Calculations on the etch step (*Si)2SiCl2 + HCl(g) → (*Si)SiCl3 + *SiH (HCl breaking the Si-Si back bond; once the site has reacted with 1 HCl) on Si(111), with one H on each top Si atom (1.15 nm² cell) with r²SCAN+rVV10 (remark: not checked against measurements) yield an E_ads before reaction (negative = bound) of -0.21 eV and a ΔE from the separated reactants to the product of -0.46 eV.